Within rev-vdW-DF2//r²SCAN+rVV10, the reaction O-Cu(acac)* + H2O → O-Cu(OH)* + Hacac (co-reactant's ligand exchange; following O-H* + Cu(acac)2 → O-Cu(acac)* + Hacac; the grafted Cu is bonded to one O of the surface) on SiO₂(101) surface (α-cristobalite) bearing 4.9 OH/nm² as single silanols (1.63 nm² cell) (remark: not checked against measurements) is found to have an adsorption energy before reaction (negative if bound) of -0.73 eV, an energy of reaction between isolated reactants and isolated products of 0.95 eV, a reaction energy from separated reactants to adsorbed products, before desorption of 0.23 eV and an energy of desorption of the gaseous product of 0.72 eV. Within rev-vdW-DF2//r²SCAN+rVV10, the etch step F(g) → F (on the site's own Si), with the surface's Si-Si (the named bond) parted (the first reaction of F• near the Si-Si back bond of (*Si)2SiCl2; once the site has reacted with 1 Cl2) on (2×1) Si(100) with Cl on every dimer atom, one each (1.18 nm² cell) (remark: not checked against measurements; includes the strain of a crowded layer) is found to have an adsorption energy before reaction (negative if bound) of -0.90 eV. The reaction N-H* + ZnMe2 → N-ZnMe* + CH4 (first ligand exchange) on β-Si₃N₄(0001) functionalized with 6.0 NH₂ and 6.0 NH per square nanometer (1.50 nm² cell) was studied in rev-vdW-DF2//r²SCAN+rVV10 (remark: not checked against measurements), where its reactant adsorption energy (negative if bound) equals -0.42 eV, its E(separated products) − E(separated reactants) equals -0.73 eV, its energy of the separated products relative to the separated reactants for the best site identified equals -0.82 eV, its reaction energy from isolated reactants to adsorbed products (before desorption) equals -0.87 eV and its volatile by-product desorption energy equals 0.14 eV. The reaction SnCl2(g) → SnCl2* (addition to dangling bonds; the Sn atom bridges the two sites) at the two atoms of one dimer (bare Ge and bare Ge) on Ge(001)-(2×1) with all other surface sites capped by H (2.56 nm² cell) was studied in rev-vdW-DF2//r²SCAN+rVV10 (remark: not checked against measurements; one of the step's bonds has already formed), where its adsorption energy before reaction (negative if bound) equals -1.55 eV.